First-principles data

Formula, Symmetry, Case, experiment, Functional, Result
Be4N2Se, #227, -, -, r2SCAN, formation energy -1.0 eV atom⁻¹
SrMn2As2, #62, -, -, r2SCAN, density ρ 5.13 g/cm^3; decomposition energy ΔEd (compound minus competing phases) 36 meV/atom; E_coh 3.69 eV atom⁻¹
SrMg4O5, P21/m, -, -, r2SCAN, density ρ 3.80 g/cm^3; decomposition energy ΔEd (compound minus competing phases) 109 meV/atom; E_coh 5.15 eV atom⁻¹
Cd4BeO5, #29, -, -, r2SCAN, atomic volume 12 Å³ per atom
luzonite Cu3AsS4, -, (111) facet, -, r²SCAN+rVV10, specific surface energy 0.5 J m⁻²
K2BaTe2, #164, -, -, the RPA on formation and cohesion (on r²SCAN's orbitals), RPA formation energy -1.52 eV atom⁻¹
Sr4HfSiO8, #65, -, -, r2SCAN, magnetic moment per atom 0.0 μB per atom
ScCoIn2, #225, -, -, r2SCAN, bulk modulus B 77 GPa
TaVS6, Pm, -, -, r2SCAN, largest site-resolved magnetic moment 1.18 μB; magnetization 0.00 T; absolute spin polarisation at the Fermi level 0.00 %; FM stabilisation energy against the most favourable competing order -9 meV per magnetic atom
Fe3Ga2Ge, P6/mmm, -, -, r2SCAN, rigidity modulus 74 GPa; Young's modulus E 184 GPa
Be2CON2, P63/mmc, -, -, r²SCAN+rVV10, atomic volume 9 Å³ per atom
Nb2VO3, #123, "double counting: following, bands: pbesol, kelvin: 600", -, "PBEsol+DMFT at 600 K, paramagnetic", "Eg (DMFT, paramagnetic) 0.0 eV; max. long-lived local moment mz (DMFT, PM phase) 1.56 μB; largest instantaneous local magnetic moment along one axis from DMFT 2.17 μB"
SiO2, #198, -, "SiO2 (quartz, P3121): formation enthalpy = -209.9 kcal/mol (298 K)", r²SCAN0, formation energy -3.1 eV atom⁻¹
Mn4Co3Ni, #123, (001) facet, -, r2SCAN, specific surface energy 1.8 J m⁻²
LaPdSb, #216, -, -, the relaxation of a second structure type (r²SCAN), "ΔEg (DFT, original → ZrBeSi-type structure) -0.45 eV; volume change on transformation to the ZrBeSi-type structure -3.7 %"
NiSc2O5, #12, -, -, r²SCAN+U, formation energy -2.7 eV atom⁻¹